Calculated properties

compound, space group, functional, result
Pu5S6, C2/m, r2SCAN meta-GGA, N(E_F) including spin-orbit coupling 0.76 per eV per atom
hexagonal K1 Sb1 Sn1, No. 186, r²SCAN+rVV10, electric field gradient V_zz at Sb -13.0 ×10²¹ V/m²; Sb quadrupolar asymmetry parameter η_Q 0.00; abs(C_Q) for Sb 171 MHz; maximum antimony nuclear quadrupole resonance (NQR) frequency 51.3 MHz
hexagonal Ta1 Te8 V3, No. 187, r²SCAN+rVV10, Ta local moment 0.40 Bohr magnetons
Cs3IO5, Cmcm, r2SCAN meta-GGA, "calculated smallest direct band-gap energy E_g,dir 2.80 eV; calculated E_gap with SO coupling 2.81 eV"
triclinic Au2 Cu2 Se7, No. 2, r²SCAN+rVV10, formation energy 0.03 eV per atom
Ca3LaZn4, P4/mmm, r2SCAN meta-GGA, 450 nm reflectance 55 %; 550 nm reflectance 65 %; 633 nm reflectance 58 %; 650 nm reflectance 57 %
cubic Al1 Mn1 Nb6, No. 200, r2SCAN meta-GGA, net magnetization 0.05 μB per atom
monoclinic Cu1 Pt2 Se4, No. 10, r2SCAN meta-GGA, N(E_F) including spin-orbit coupling 0.02 per eV per atom
tetragonal Au1 Cu1 Ti1, No. 107, r2SCAN meta-GGA, interband part of Im ε(ω) at a photon energy of 0.5 eV 15; interband part of Im ε(ω) at a photon energy of 0.75 eV 26; interband part of Im ε(ω) at a photon energy of 1 eV 38; interband part of Im ε(ω) at a photon energy of 1.25 eV 27; interband part of Im ε(ω) at a photon energy of 1.5 eV 29; interband part of Im ε(ω) at a photon energy of 2 eV 19
Na2LiVCl6, R3, r²SCAN+U, m_e* in the ab plane 8.0 m_e; electron effective mass m_e* along the c direction 8.7 m_e
rock-salt ThN, No. 225, r2SCAN meta-GGA, mean Bader effective charge Q_B of Th 1.94 e; mean Bader effective charge Q_B of N -1.94 e
triclinic Ca1 F6 Nb1, No. 2, r2SCAN meta-GGA, mean Nb spin magnetic moment including the spin polarization it induces 1 Bohr magnetons